Calculated properties

Compound	Symmetry	Method	Net magnetic moment [μB/atom]
La6FeGe2S14	P3	r2SCAN meta-GGA	0.17
Sc2CrCo3	P63/mmc	r2SCAN meta-GGA	0.57
BaCuHg2F8	P-1	r2SCAN meta-GGA	0.00
CrPd	Pnma	r2SCAN meta-GGA	0.00
Rb3CePu2O9	Cm	r2SCAN meta-GGA	0.33
KAgF3	Pnma	r2SCAN meta-GGA	0.00
AlTaVO6	P42nm	r2SCAN+U	0.00
Ra2EuTeO6	Fm-3m	r2SCAN meta-GGA	0.70
GeVTe6	C2/m	r2SCAN+rVV10	0.00
Y2Co15Cu2	R-3m	r2SCAN meta-GGA	1.33
RbRa2IrO6	P21/c	r2SCAN meta-GGA	0.00
C8H16CuN6O7	P-1	r2SCAN+rVV10	0.00